First-principles data

[HSE12] Mg3PdGa2Al3 in P31m, neutral Mg vacancy, 27-atom cell: electronic DOS in a window of about ±0.4 eV centered on the Fermi energy = 0.272 states/eV per atom
[r2SCAN] intermetallic ZrTi5 in #189, (10-10)-oriented surface, film thickness 4.4 Å: electronic DOS in a window of about ±0.2 eV centered on the Fermi energy = 1.713 states/eV per atom
[BLYP] scheelite-type ZrSiO4, Sb_Zr, site fraction 1/4 (remark: doubtful): total spin magnetic moment of the cell = 0.158 μ_B, largest local spin magnetic moment μ_spin = 0.045 μ_B
[PBEsol] intermetallic MgHf5Ir6 in #12, Pt_Ir (next to 6 Hf, 4 Ir and 2 Mg), site fraction 1/12: ΔE_sub = -0.08 eV